Calculated properties

With r2SCAN on HSE06 geometries, we obtain for substitutional Zr on the Al site (Zr_Al) in aluminum nitride (AlN) (charge -1, spin 1, about C3v symmetry, nucleus: N with 3 Al at 1.83 to 1.86 Å and 1 Zr at 2.14 Å, 2.14 Å from the atom with the most spin, mean of 3 alike) a ¹⁴N quadrupole coupling constant e²qQ/h of -0.75 MHz and a ∫(ρ↑ − ρ↓) dV over the atom's Voronoi cell of 0.080 electrons.

With r2SCAN on HSE06 geometries, we obtain for a Mg–Mg defect pair (Mg_B–Mg_B) in c-boron nitride (charge 0, spin 1, about C2v symmetry, nucleus: N with 3 B at 1.50 to 1.51 Å and 1 Mg at 1.81 Å, 3.05 Å from the atom with the most spin, mean of 4 alike) (remark: probably depends on the cell's size) a ¹⁴N quadrupole coupling constant e²qQ/h of -2.73 MHz and a ∫(ρ↑ − ρ↓) dV over the atom's Voronoi cell of 0.071 electrons.

With r2SCAN on HSE06 geometries, we obtain for a Si–N defect pair (Si_Hf–Nᵢ) in monoclinic hafnium oxide (P2₁/c) (charge +2, spin 1/2, about C1 symmetry, nucleus: N with 2 O at 1.30 to 1.32 Å and 1 Si at 1.78 Å, part of the defect and with the most spin) a ¹⁴N quadrupole coupling constant e²qQ/h of 4.93 MHz and a ∫(ρ↑ − ρ↓) dV over the atom's Voronoi cell of 0.572 electrons.

Calculations on a Mn–vacancy defect pair (Mn_Ga–V_Ga) in gallium nitride (GaN) (charge +2, spin 5/2, about Cs symmetry, nucleus: N with 3 Ga at 1.93 Å, 3.89 Å from the atom with the most spin, mean of 2 alike) with r2SCAN on HSE06 geometries (remark: a state with opposed spins is lower; the ground state is unsure) yield a ¹⁴N quadrupole coupling constant e²qQ/h of 4.28 MHz and a ∫(ρ↑ − ρ↓) dV over the atom's Voronoi cell of 0.857 electrons.